- scheelite-type lutetium orthovanadate, nitrogen on the oxygen site: r2SCAN with HSE06 band edges (remark: further charges may be stable) (3+/+) defect level above the top of the valence band 1.66 eV, (3+/+) defect level below the bottom of the conduction band 2.52 eV, (+/0) defect level above the top of the valence band 1.70 eV, (+/0) defect level below the bottom of the conduction band 2.48 eV, (0/-) defect level above the top of the valence band 2.08 eV, (0/-) defect level below the bottom of the conduction band 2.09 eV
- Ti3O3N2 in Cmcm, Al on Ti's site, site 4c at 0 0.2 0.25: DD-RSH-CAM (remark: further charges may be stable) (0/-) defect level above the top of the valence band 0.48 eV, (0/-) defect level below the bottom of the conduction band 2.76 eV